Computed values

Crystal, Symmetry, Case, Method, Remark, Result, expt.
Ta, Im-3m, "(111) surface, 12.5 Å film", DFT-LDA, -, calculated band-gap energy 0.00 eV, "bulk Ta (Im-3m): band gap = 0 eV (a metal, no gap)"
PdTiSi2, Pmn2_1, "(100) facet, film thickness 3.9 Å", GGA-PBEsol, -, work function φ 4.56 eV, -
NiAg, -, "(110) film, about 8 Å thick, with Au for the outermost Ag", GGA-PBE, -, density of states N(E) averaged over approximately E_F ± 0.2 eV 1.401 states/eV per atom; spin polarization near the Fermi level -71.60 %; largest atomic spin magnetic moment 0.481 μ_B, -
LiI, Fm-3m, -, GGA-PBEsol, -, cell parameter a 5.902 Å; theoretical density 4.324 g/cm³; average nearest-neighbour interatomic distance 2.951 Å; average distance from Li to its 6 nearest neighbors 2.951 Å, "a = 6.012 Å (NaCl structure, 298 K), density = 4.08 g/cm³ (298 K, Eu-activated)"
ordered PbSe0.5Te0.5, P-1, "phosphorus-on-selenium substitution (P(Se)), 1 of 8 replaced", r²SCAN, -, mean dopant–neighbour distance over the 6 closest atoms 2.954 Å, -
SnTi3, Pm-3m, "(111) facet, film thickness 9.6 Å", DFT-LDA, -, density of states N(E) averaged over approximately E_F ± 0.2 eV 1.471 states/eV per atom, -
NaTl-type ZnLi, Fd-3m, "(111) facet, film thickness 7.0 Å", GGA-PBEsol, -, work function φ 2.90 eV, -
calcium diazenide, I4/mmm, -, GGA-PBE, -, density of states N(E) averaged over approximately E_F ± 0.2 eV 0.459 states/eV per atom; mean carrier speed at the Fermi energy 5.326 10⁵ m/s, -
wurtzite aluminum arsenide, P6_3mc, "(11-20) facet, film thickness 10.0 Å", GGA-PBEsol, -, average nearest-neighbour interatomic distance 2.434 Å; height difference between the highest and lowest nuclei in the film 8.419 Å; separation of the closest pair of atoms 2.402 Å, -
ordered AlP0.5As0.25Sb0.25, Cm, "(010) facet, film thickness 10.1 Å", LAK, doubtful: it includes the strain energy of another functional's geometry, surface formation energy 0.79 J m⁻², -
AgLi, I4_1/amd, -, GGA-PBE, -, enthalpy of formation -0.23 eV/atom, -
Cd4ZnSe3S2, Cm, -, GGA-PBEsol, -, atomic volume 25.4 Å3/atom, -